r2SCAN on HSE06 geometries run on silicon-I, scandium interstitial (Sc(i)), charge +1, spin 1, about C3v symmetry, nucleus: Sc with 10 Si at 2.50 to 2.82 Å, part of the defect and with the most spin (remark: transition-metal guests' couplings missed their lab check; the ground state is unsure; the orbital term is left out, and may be large) finished: isotropic ⁴⁵Sc hyperfine coupling constant A_iso = 11.5 MHz, ⁴⁵Sc dipolar hyperfine coupling constant T (A_∥ = a_iso + 2T) = -3.31 MHz